detailed balance with unit sticking on optB88-vdW//rev-vdW-DF2 run on CH3C(O)CHCCH2/Mo(321) adsorption system (remark: the same calculation in rev-vdW-DF2 missed its lab check on binding energies) finished: common logarithm of the desorption rate coefficient k_des in s⁻¹ at 200 °C = -27.5, common logarithm of the desorption rate coefficient k_des in s⁻¹ at 300 °C = -19.2, common logarithm of the desorption rate coefficient k_des in s⁻¹ at 400 °C = -13.4
detailed balance with unit sticking on rev-vdW-DF2 run on SiH3OC(CH3)(CHC(CH3)(O))* on Ru(10-11) (remark: this method missed its lab check on binding energies; a lower, chelated state may have been missed; some starts fell apart, so it may be short-lived) finished: common logarithm of the desorption rate coefficient k_des in s⁻¹ at 200 °C = 5.8, common logarithm of the desorption rate coefficient k_des in s⁻¹ at 300 °C = 7.8, common logarithm of the desorption rate coefficient k_des in s⁻¹ at 400 °C = 9.2
detailed balance with unit sticking on RPBE//rev-vdW-DF2 run on SiI2 adsorbed on the Si-terminated (112) surface of tetragonal MoSi2 (remark: the same calculation in rev-vdW-DF2 missed its lab check on binding energies; a pose with a barely broken bond is lower; some starts fell apart, so it may be short-lived) finished: common logarithm of the desorption rate coefficient k_des in s⁻¹ at 200 °C = 2.7, common logarithm of the desorption rate coefficient k_des in s⁻¹ at 300 °C = 5.2, common logarithm of the desorption rate coefficient k_des in s⁻¹ at 400 °C = 7.0